Calculated properties

Formula & System & Method & Shortest W-Al distance [Å] & Shortest W-Sc distance [Å] & Bader charge of the W solute [e] & Expansion normal to the boundary, relative to the clean one [Å] \\
\hline
W_Al at the Σ3 (112)[1-10] STGB in L1₂ Al$_3$Sc & solute coverage of 1.22 nm⁻² & r2SCAN & 2.63 & 3.00 & -2.42 & 0.03 \\